ZnSnF6(01-12)/trigonal GeO2(10-10) by r2SCAN+rVV10 with HSE06 band edges => valence offset (film less substrate) -0.86 eV, conduction offset (film less substrate) 0.03 eV
I4/mmm XeF2(101) on Pmc21 ScAlN2(110) [wurtzite (10-10)] by r2SCAN+rVV10 with HSE06 band edges => valence offset (film less substrate) -0.98 eV, conduction offset (film less substrate) -1.31 eV
ZnSiO3(100)/SiS2(100) by r2SCAN+rVV10 with HSE06 band edges => valence offset (film less substrate) 0.09 eV, conduction offset (film less substrate) 1.76 eV
Y2GeO5(20-1)/La2SiO5(010) by r2SCAN+rVV10 with HSE06 band edges => valence offset (film less substrate) -0.25 eV, conduction offset (film less substrate) -0.63 eV
AlInN2(100) [wurtzite (11-20)]/trigonal Si3N4(10-10) by r2SCAN+rVV10 with HSE06 band edges => valence offset (film less substrate) 0.74 eV, conduction offset (film less substrate) -2.88 eV
MgO(100)/monoclinic Ga2O3(100) by r2SCAN+rVV10 with HSE06 band edges => valence offset (film less substrate) 0.51 eV, conduction offset (film less substrate) 3.03 eV
GaAs(110)/AlInP2(100) [zincblende (110)], fit 3 by r2SCAN+rVV10 with dielectric-dependent hybrid r2SCAN band edges (remark: this method missed its lab check) => valence offset (film less substrate) 0.67 eV, conduction offset (film less substrate) -0.35 eV; vs expt.: the interface of GaAs with In0.5Al0.5P: valence band offset = 0.62 eV (GaAs's edge is the higher), conduction band offset = 0.31 eV (In0.5Al0.5P's edge is the higher)
I-42d MgSiAs2(110) on I-42d AgAlS2(110), fit 2 by r2SCAN+rVV10 with dielectric-dependent hybrid r2SCAN band edges (remark: this method missed its lab check) => valence offset (film less substrate) 1.51 eV, conduction offset (film less substrate) -0.32 eV
InGaSb2(100) [zincblende (110)]/GaSb(110) by HSE06 (remark: not checked against measurements) => valence offset (film less substrate) 0.12 eV, conduction offset (film less substrate) -0.41 eV
PbSe(110)/HfSiO4(100) by r2SCAN+rVV10 with HSE06 band edges => valence offset (film less substrate) 3.87 eV
LaScO3(001)/NiFe2O4(100) [spinel (110)] by r2SCAN+rVV10 with HSE06 band edges => valence offset (film less substrate) -1.18 eV, conduction offset (film less substrate) 2.14 eV
ScAlN2(010) [wurtzite (10-10)]/K2PdCl4(111) by r2SCAN+rVV10 with HSE06 band edges => valence offset (film less substrate) 1.96 eV, conduction offset (film less substrate) 3.12 eV